First-principles data

According to PBEsol, a lead atom occupying a zirconium lattice site (Pb_Zr) in HfZrN₂ in P4/mmm, no. 123 (25% Pb-doped, under +1% (001) epitaxial strain) has an average DOS within approximately ±0.4 eV of the Fermi level of 0.294 states/eV per atom. According to PBEsol, a neutral missing silicon atom (v_Si) in IrCoGeSi in P2₁, no. 4 (32-atom supercell) has an average DOS within approximately ±0.4 eV of the Fermi level of 0.580 states/eV per atom, a spin polarization near the Fermi level of -20.28 %, a total magnetization of the cell of 3.024 μB and a maximum local spin moment of 0.520 μB. At the PBEsol level, a germanium atom occupying an arsenic lattice site (Ge_As) (site 5 of 5) in Ba₇Ga₄As₉ in Pmmn, no. 59 (substitution level 1/18) (remark: doubtful) shows an average DOS within approximately ±0.4 eV of the Fermi level of 0.167 states/eV per atom. At the PBE level, a neutral missing copper atom (v_Cu) in Al₂Cu in P-3m1, no. 164 (27-atom supercell) shows an average DOS within approximately ±0.4 eV of the Fermi level of 0.294 states/eV per atom.